DFT results

- a-SiO2 with 4.1 F/nm², etch step (*O)2SiF2 + F(g) → (*O)SiF3 + *O• (F• breaking the Si-O back bond, from the Si side), four-coordinate silicon site, initial bond distances 1.56 and 1.58 Å to fluorine, 1.60 and 1.61 Å to oxygen, 1.45 nm² cell: r2SCAN+rVV10 (remark: one patch of a glass that a learned potential made; one site of one small amorphous model; the saddle covers only a later part of the step; the surface is metastable, as it has a lower form) Si-F separation at the saddle point (bond formed in the reaction) 1.60 Å, r(Si-O) at the TS, bond broken 1.86 Å, lower bound for the TS imaginary mode (magnitude) 67 1/cm